Simulation summary

* Cs4AuI3 (space group Cmmm): r2SCAN+rVV10 energy separation between the two highest valence bands 0.43 eV
* (C12H14N2)Cl2 (space group P-1): r2SCAN+rVV10 shifted to the HSE06 gap direct absorption onset at α = 1 μm⁻¹ 3.34 eV, computed energy difference ΔE (absorption onset minus band gap) 0.05 eV, direct absorption onset at α = 10 μm⁻¹ 3.54 eV, α at 589 nm (direct transitions only) 0.00 per μm, ideal solar cell efficiency for a 0.5 μm thick absorber with direct absorption only 2.0 %
* TiZnAl2 (space group P4/mmm): r²SCAN shear modulus 89.8 GPa, E-modulus 214 GPa, Poisson's ratio σ 0.19, calculated density 4.62 g/cm3, bulk modulus B 117 GPa, universal anisotropy index A^U 0.03
* Cu2O5Sr2 (space group Pbam): HSE computed Eg^dir 0.52 eV, computed band gap including spin-orbit coupling 0.28 eV, computed minimum direct band gap with spin-orbit coupling 0.53 eV
* Cs4O4Rh (space group I4/m): r2SCAN+rVV10 net magnetic moment μ 0.00 μB per atom
* Ru2Y5Zn (space group I4/mcm): r²SCAN Vzz(Ru) -5.12 ×10²¹ V/m², EFG asymmetry (Ru) 0.16, magnitude of the Ru quadrupole coupling constant 56.9 MHz, Ru NQR frequency ν_NQR (highest line) 17.0 MHz, Vzz(Zn) 0.14 ×10²¹ V/m², EFG asymmetry (Zn) 0.00
* CaNiPt (space group Imma): r²SCAN Fermi-level DOS projected onto Ca 3d orbitals (per eV per Ca atom) 0.25, Fermi-level DOS projected onto Ni 3d orbitals (per eV per Ni atom) 1.31, Fermi-level DOS projected onto Pt 5d orbitals (per eV per Pt atom) 0.54
* Ba2Se3 (space group I41md): r2SCAN+rVV10 bulk modulus K 35 GPa